Within r2SCAN on HSE06 geometries, Se on O's site in monoclinic HfO2 (P21/c) (charge +1, spin 1/2, on the O site with 3 Hf at a mean 2.08 Å, about C1 symmetry) (remark: this charge is never the stable one) is found to have a total spin population on the Hf atoms of 0.05 electrons, a total spin population on the O atoms of 0.44 electrons and a total spin population on the Se atoms of 0.52 electrons.

A titanium–vacancy defect pair (Ti_Hf–v_O) in hafnon (HfO4Si) (charge -1, spin 1/2, about Cs symmetry) was studied in r2SCAN on HSE06 geometries, where its total spin population on the Hf atoms equals 0.00 electrons, its total spin population on the O atoms equals 0.05 electrons, its total spin population on the Si atoms equals -0.01 electrons and its total spin population on the Ti atoms equals 0.95 electrons.

A lanthanum–yttrium defect pair (La_Zr–Y_Hf) in ordered Hf0.5Zr0.5O2 (Pc) (polar orthorhombic phase, Hf and Zr in alternate (001) planes, charge -1, spin 1/2, about C1 symmetry) was studied in HSE06 (remark: this charge is never the stable one), where its total spin population on the Hf atoms equals -0.01 electrons, its total spin population on the La atoms equals 0.03 electrons, its total spin population on the O atoms equals 0.99 electrons, its total spin population on the Y atoms equals 0.00 electrons and its total spin population on the Zr atoms equals -0.02 electrons.